Q: What does PBEsol ΔSCF on r²SCAN geometries give for Sb on Si's site next to Sn on Si's site in diamond cubic Si (Fd-3m) (charge +1, atom: Sb with 3 Si at 2.54 Å and 1 Sn at 2.74 Å, part of the defect) (remark: such values missed their lab check, which had only other elements; one k-point can split like atoms by about 0.3 eV)?
A: The Sb 3d XPS chemical shift vs. Sb on the Si site (q = +1) is -0.13 eV.

Q: What does scalar-relativistic ωB97M-V give for the isolated neutral Sc–Zr diatomic system (lowest state found, E(AB) − E(A) − E(B)) (remark: not checked against measurements)?
A: The interaction energy at a separation of 0.25 Å is 8893.6 eV, the interaction energy at a separation of 0.3 Å is 5877.7 eV, the interaction energy at a separation of 0.35 Å is 4057.5 eV, the interaction energy at a separation of 0.4 Å is 2792.8 eV, the interaction energy at a separation of 0.45 Å is 1991.2 eV and the interaction energy at a separation of 0.5 Å is 1467.7 eV.

Q: What does rev-vdW-DF2 give for an ordered monolayer of the silanetriol C12H28O3Si (O-H* + R-Si(OH)3 → O-Si(OH)2R* + H2O, R = dodecyl) on α-Al2O3(0001) hydroxylated to 15.3 bridge-bonded OH per nm² (coverage 5.11 molecules nm⁻², 1 per surface cell) (remark: this kind of calculation missed its lab check; such changes were mostly too negative; the silanes aren't cross-linked)?
A: The WF shift vs. uncoated substrate (flat-band vacuum-level step) is 0.99 eV.

Task: estimate the r²SCAN+rVV10 result for MeOH adsorbed on fluorinated monoclinic HfO2(001), with 7.6 bridging F per nm² (0.95 intact molecules per nm²) (remark: one of several forms of this termination; the surface is metastable, as it has a lower form).
Answer: E_def(surface) 0.30 eV, adsorbate preparation energy 0.04 eV, adsorbate-surface interaction energy E_int at the adsorbed geometry -1.88 eV, nonlocal dispersion contribution to the adsorption energy -0.23 eV, ΔE_ZPE on adsorption 0.08 eV and largest harmonic wavenumber of the adsorbed species 3406 1/cm

Q: What does PBE0-D3(BJ) give for the gas-phase reaction Lu(OiPr)3 → LuH(OiPr)2 + Me2CO (remark: not checked against measurements; the saddle lies below the separated products)?
A: The one-step enthalpic barrier at 298 K is 106.3 kJ mol⁻¹ and the single-step entropy of the transition state relative to the reactants at 298 K and 1 bar is -18 J/(mol K).

Task: estimate the HSE06 on r²SCAN geometries result for an O atom (bonded to 3 Ga at 1.84 to 1.98 Å) in a-In–Ga–Zn–O with cation ratio In:Ga:Zn = 2:2:1 (quenched structure 7, no defects) (remark: such values missed their lab check; a learned potential made the glass).
Answer: nuclear quadrupole coupling constant C_Q of ¹⁷O 4.91 MHz

Task: estimate the r²SCAN+rVV10 result for Sc-doped zinc-blende GaN (12.5% of cations replaced) (fully relaxed, single Ga42Sc6N48 SQS).
Answer: mean atomic charge of Ga from Bader analysis 1.64 e, mean atomic charge of Sc from Bader analysis 1.89 e and mean atomic charge of N from Bader analysis -1.67 e

Task: estimate the PBE0-D3(BJ)//ωB97X-D3(BJ) result for the gas-phase reaction e + SeO2(OH) → SeO(OH) + O⁺ + 2e (remark: not checked against measurements).
Answer: reaction threshold energy from thermochemistry at 0 K 16.36 eV

Q: What does harmonic transition-state theory on RPBE//rev-vdW-DF2 give for SiF4(ads) → SiF3(ads) + F(ads) on Mo(321) at a Si precoverage of 16.2 nm⁻² (A = 1.11 nm²)?
A: The log10 of the reaction probability per incident gas molecule at 300 °C is -17.1.

Task: estimate the BEEF-vdW on rescaled rev-vdW-DF2 geometries result for one arsenic atom incorporated on the silicon sublattice of CoSi at 4.4 Å below the Co/Si-terminated (100) face (remark: the same calculation in rev-vdW-DF2 missed its lab check on pure metals; the clean slab may be magnetic).
Answer: substitution energy of As for Si (As referenced to gas-phase AsH3 minus 3/2 H2, Si to solid Si) 0.77 eV

Task: estimate the ωB97M(2)//PBE0-D3(BJ) result for the gas-phase reaction Y(OtBu)3 → Y(OtBu)2 + OtBu (remark: not checked against measurements).
Answer: reaction enthalpy for bond cleavage at 298 K 461.5 kJ mol⁻¹

Q: What does DFT (r2SCAN) give for a free-standing 1.47 nm thick (110) film of AlRh (Pm-3m) (7 atomic layers thick, [001] transport direction, T = 300 K) (remark: not checked against measurements)?
A: The G_ball/W is 11.0 G₀/nm, the ballistic Landauer conductance per cross-sectional area G/A is 0.579 ×10¹⁵ S/m², the ballistic conductance per unit area normalised by its bulk value is 1.23 and the relative conductivity σ/σ_bulk (constant-τ approximation, same τ for both) is 1.06.